tetragonal TiSiC2 in #115 by PET-OMAD-S (machine-learned potential) => shear modulus (Hill average) 70.13 GPa, Young's modulus (Hill average) 186.8 GPa, elastic constant C11 350.3 GPa, elastic constant C12 62.83 GPa, elastic constant C13 139.0 GPa, elastic constant C33 281.4 GPa
WMoCuAl5 in P4/mmm by PET-OMat-S (machine-learned potential) => bulk modulus 144 GPa
tetragonal Li4SO in #123 by r2SCAN (remark: doubtful: it includes the strain energy of another functional's geometry) => energy of mixing from Li2O and Li2S in the Fm-3m structure 135.9 meV/atom
ZnGeN2 in R-3m by PET-MAD-S 1.6+D3(BJ) (machine-learned potential) => shear modulus (Hill average) 111.2 GPa, Young's modulus (Hill average) 286.4 GPa, elastic constant C11 458.8 GPa, elastic constant C12 152.9 GPa, elastic constant C13 90.85 GPa, elastic constant C33 444.7 GPa